With binary-encounter-Bethe (BEB) theory on G0W0 levels//ωB97X-D3(BJ), we obtain for gaseous Sn(NHMe)(NEtMe) (name: (ethylmethylamido)(methylamido)tin) (remark: not checked against measurements) a total electron-impact ionization cross section Q_ion(50 eV) of 21.3 Å², a total electron-impact ionization cross section Q_ion(70 eV) of 22.1 Å², a total electron-impact ionization cross section Q_ion(100 eV) of 21.1 Å², a total electron-impact ionization cross section Q_ion(200 eV) of 16.4 Å², a total electron-impact ionization cross section Q_ion(500 eV) of 9.44 Å² and a total electron-impact ionization cross section Q_ion(1000 eV) of 5.68 Å².

Calculations on Sc diffusing by the vacancy mechanism in hexagonal titanium diboride (space group P6/mmm, #191) (substitutional on the Ti site, paired with V_Ti) with optB86b-vdW on r²SCAN geometries (remark: the same calculation in r2SCAN missed its lab check; may not be converged with the cell's size) yield an E_a for diffusion at constant c_v of 6.05 eV.

Calculations on the dissociative step C2H2* → 2 CH* on the Si-terminated Mo3Si(110) slab precovered to 17.7 Si nm⁻² (supercell area of 1.35 nm²) with rev-vdW-DF2 (remark: not checked against measurements; the surface itself rearranges; an adsorbed state may be short-lived; the search may have missed a lower arrangement of the layer) yield a Δ_rE for separately adsorbed species of -0.24 eV.

With r²SCAN+rVV10, we obtain for a substrate-free ZrO2 film with a thickness of 8 cation layers, cut parallel to the (011) plane of the polar Pca21 crystal (polar c axis, 38 Å² surface cell with 3 H2O adsorbed per face and 1 H⁺ moved from the P+ face to the P− face) (remark: not checked against measurements) an interlayer relaxation between cation layers 1 and 2 relative to the bulk (numbered from the positive polar surface) of -8.3 %, an interlayer relaxation between cation layers 2 and 3 relative to the bulk (numbered from the positive polar surface) of 1.9 %, an interlayer relaxation between cation layers 3 and 4 relative to the bulk (numbered from the positive polar surface) of -1.6 %, an interlayer relaxation between cation layers 4 and 5 relative to the bulk (numbered from the positive polar surface) of 0.6 % and an interlayer relaxation between cation layers 5 and 6 relative to the bulk (numbered from the positive polar surface) of -0.6 %.

With PBEsol on HSE06 geometries, we obtain for the Cd–F complex (Cd_Ga–F_N) in wurtzite gallium(III) nitride (charge 0, spin 1/2, about C1 symmetry, nucleus: N with 4 Ga at 1.95 to 1.96 Å, 1.96 Å from the atom with the most spin) (remark: this charge is never the stable one) an isotropic ¹⁴N hfcc of 12.4 MHz, a dipolar hyperfine coupling T of ¹⁴N (A∥ = A_iso + 2T) of 1.40 MHz, a ¹⁴N quadrupole coupling constant e²qQ/h of 0.21 MHz and a net spin within the atom's Voronoi cell of 0.031 electrons.

With HSE06 ΔSCF on r²SCAN+rVV10 geometries, we obtain for a surface N atom (bonded to 2 Si, and to C of the adsorbate; 0.3 Å below the adsorbate-free surface's top heavy atom) beside reacted Pt(MeCp)Me3 (split into C9H15Pt (on N and Si) and H (on N)) on beta-Si3N4 (0001) (clean surface) (at a coverage of 0.67/nm²) (remark: its lab check passed, but had no case like this; the surface is metastable, as it has a lower form; other products may be lower) a binding energy E_b of the nitrogen 1s level with respect to the vacuum level of the surface without adsorbates (calibrated to one measured line) of 403.28 eV and a ΔBE(N 1s) vs. the substrate peak of 0.62 eV.

Calculations on an O atom (bonded to 1 In and 3 Zn; 3.31 Å from the defect) at an O vacancy (charge 0; the missing O was bonded to 1 In, 1 Ga and 1 Zn; nearest metals Ga at 1.7 Å, Zn at 1.7 Å, In at 2.2 Å, In at 3.0 Å and Zn at 3.3 Å) in amorphous multicomponent oxide with In, Ga and Zn cations in a mole ratio of 2:1:3 with HSE06 on r²SCAN geometries (remark: such values missed their lab check; a learned potential made the glass) yield a ¹⁷O C_Q of -1.55 MHz.

Calculations on a surface Ru atom (bonded to 2 H and 9 Ru; level with the adsorbate-free surface's top heavy atom) beside reacted Hf(OEt)4 (turned into C8H21HfO4 (with H from the slab, on Ru)) on H-covered Ru(0001) (θ = 1 ML, fcc sites) (at a coverage of 0.63/nm²) with PBEsol ΔSCF on r²SCAN+rVV10 geometries (remark: its lab check passed, but had no case like this; other products may be lower) yield an E_B(Ru 3d5/2) (E_F = 0, calibrated to one experimental line) of 279.79 eV and a ΔBE(Ru 3d5/2) vs. the substrate peak of -0.21 eV.